[HSE06 hybrid DFT] CdGa4As4S (space group R3m), Si(Ga), site 3a: 0 0 0.4: trap level Et − Ev (+/0) = 1.24 eV, trap depth Ec − Et (+/0) = 0.00 eV
[r2SCAN meta-GGA] Yb5Pb3 (space group P63/mcm), Cu in dilute solid solution (remark: it replaces Pb): solution enthalpy at the solid solubility limit = 1.18 eV, volume change ΔV = -11.0 Å³ per solute atom